Calculated properties

zinc-blende GaP [F-43m], interstitial O, neutral, 1e20 defects/cm³ by r2SCAN + T-matrix and Boltzmann transport (remark: this method missed its lab check; rough, as an atom is too loosely held to be harmonic) => reduction in lattice thermal conductivity at 300 K 48 %, 300 K thermal resistivity rise due to defects 8.7 m K/kW
4H-SiC [P63mc], vacancy on Si's site, 4H polytype, hexagonal (h) Si site, charge +2, no free-carrier scattering, 1e20 defects/cm³, averaged over directions by PBEsol (partly with r2SCAN force constants) + T-matrix and Boltzmann transport (remark: the same calculation in r2SCAN missed its lab check on dopants that give free carriers; the defect's scattering is probably a little low; the change in the bonds probably reaches beyond the atoms calculated; from a small supercell, whose images affect the defect strongly; a lower structure may have been missed; this charge state may not be the stable one; sensitive to a small gap between the defect's levels) => reduction in lattice thermal conductivity at 300 K 70 %, 300 K thermal resistivity rise due to defects 5.5 m K/kW
beta-Si3N4, P(Si) defect, charge -1, P relaxed off the site, like an interstitial beside a vacancy, no free-carrier scattering, 1e20 defects/cm³, averaged over directions by PBEsol (partly with r2SCAN force constants) + T-matrix and Boltzmann transport (remark: the same calculation in r2SCAN missed its lab check on dopants that give free carriers; the defect's scattering is probably a little low; this method makes the pure crystal's conductivity far too high; a defect's relative effect may be much too large) => reduction in lattice thermal conductivity at 300 K 43 %
rock salt MgO, C(O) defect, charge +4, C relaxed off the site, like an interstitial beside a vacancy, no free-carrier scattering, 1e20 defects/cm³ by HSE06 (partly with r2SCAN force constants) + T-matrix and Boltzmann transport (remark: the same calculation in r2SCAN missed its lab check on dopants that give free carriers; the defect's scattering is probably a little low) => reduction in lattice thermal conductivity at 300 K 40 %, 300 K thermal resistivity rise due to defects 12 m K/kW
ZnInGaO4 [R3m], Al on In's site, ordered model, neutral, 1e20 defects/cm³, averaged over directions by HSE06 (partly with r2SCAN force constants) + T-matrix and Boltzmann transport (remark: the same calculation in r2SCAN missed its lab check; the real, disordered material conducts heat much less well; probably a little high, from the phonon mesh) => reduction in lattice thermal conductivity at 300 K 7.5 %, 300 K thermal resistivity rise due to defects 3.2 m K/kW
B3 AlP, Zn(Al) defect, charge -1, no free-carrier scattering, 1e20 defects/cm³ by r2SCAN + T-matrix and Boltzmann transport (remark: this method missed its lab check on dopants that give free carriers; the defect's scattering is probably a little low) => reduction in lattice thermal conductivity at 300 K 47 %, 300 K thermal resistivity rise due to defects 8.4 m K/kW
zinc blende GaAs, Sb(As) defect, neutral, 1e20 defects/cm³ by HSE06 (partly with r2SCAN force constants) + T-matrix and Boltzmann transport (remark: the same calculation in r2SCAN missed its lab check) => reduction in lattice thermal conductivity at 300 K 19 %, 300 K thermal resistivity rise due to defects 4.9 m K/kW
wurtzite GaN [P63mc], Ta on Ga's site, charge +2, no free-carrier scattering, 1e20 defects/cm³, averaged over directions by PBEsol (partly with r2SCAN force constants) + T-matrix and Boltzmann transport (remark: the same calculation in r2SCAN missed its lab check on dopants that give free carriers; the defect's scattering is probably a little low; from a small supercell, whose images affect the defect strongly) => reduction in lattice thermal conductivity at 300 K 58 %, 300 K thermal resistivity rise due to defects 6.0 m K/kW
β-Ga2O3 [C2/m], P on O's site, threefold (two tetrahedral Ga neighbors) O site, charge +1, P relaxed off the site, no free-carrier scattering, 1e20 defects/cm³, averaged over directions by r2SCAN + T-matrix and Boltzmann transport (remark: this method missed its lab check on dopants that give free carriers; the defect's scattering is probably a little low; probably a little high, from the phonon mesh) => reduction in lattice thermal conductivity at 300 K 21 %, 300 K thermal resistivity rise due to defects 14 m K/kW
cubic BN, Fe(B) defect, charge +1, no free-carrier scattering, 1e20 defects/cm³ by PBEsol (partly with r2SCAN force constants) + T-matrix and Boltzmann transport (remark: the same calculation in r2SCAN missed its lab check on dopants that give free carriers; the defect's scattering is probably a little low; from a small supercell, whose images affect the defect strongly) => reduction in lattice thermal conductivity at 300 K 56 %, 300 K thermal resistivity rise due to defects 1.5 m K/kW
cubic BAs [F-43m], interstitial Zn, charge +2, no free-carrier scattering, 1e20 defects/cm³ by PBEsol (partly with r2SCAN force constants) + T-matrix and Boltzmann transport (remark: the same calculation in r2SCAN missed its lab check on dopants that give free carriers) => reduction in lattice thermal conductivity at 300 K 90 %, 300 K thermal resistivity rise due to defects 6.9 m K/kW
cubic AlAs, Ga(Al) defect, neutral, 1e20 defects/cm³ by PBEsol (partly with r2SCAN force constants) + T-matrix and Boltzmann transport (remark: the same calculation in r2SCAN missed its lab check) => reduction in lattice thermal conductivity at 300 K 30 %, 300 K thermal resistivity rise due to defects 6.1 m K/kW
wurtzite AlN, vanadium substituting for aluminum, charge +2, no free-carrier scattering, 1e20 defects/cm³, averaged over directions by r2SCAN + T-matrix and Boltzmann transport (remark: this method missed its lab check on dopants that give free carriers; the defect's scattering is probably a little low) => reduction in lattice thermal conductivity at 300 K 38 %, 300 K thermal resistivity rise due to defects 1.8 m K/kW
bromellite (BeO), Si(Be) defect, neutral, 1e20 defects/cm³, averaged over directions by r2SCAN + T-matrix and Boltzmann transport (remark: this method missed its lab check) => reduction in lattice thermal conductivity at 300 K 65 %, 300 K thermal resistivity rise due to defects 5.2 m K/kW
wurtzite ZnO [P6_3mc], vacancy on the O sublattice, neutral, 1e20 defects/cm³, averaged over directions by r2SCAN + T-matrix and Boltzmann transport (remark: this method missed its lab check; a lower structure may have been missed; this charge state may not be the stable one) => reduction in lattice thermal conductivity at 300 K 31 %, 300 K thermal resistivity rise due to defects 9.2 m K/kW
diamond-cubic Ge, S(Ge) defect, charge +1, 1 unpaired electron, no free-carrier scattering, 1e20 defects/cm³ by PBEsol (partly with r2SCAN force constants) + T-matrix and Boltzmann transport (remark: the same calculation in r2SCAN missed its lab check on dopants that give free carriers; leaves out scattering by the defect's spin or reorientation; from a small supercell, whose images affect the defect strongly; the host's gap nearly or wholly closes in this functional; sensitive to a small gap between the defect's levels) => reduction in lattice thermal conductivity at 300 K 34 %, 300 K thermal resistivity rise due to defects 11 m K/kW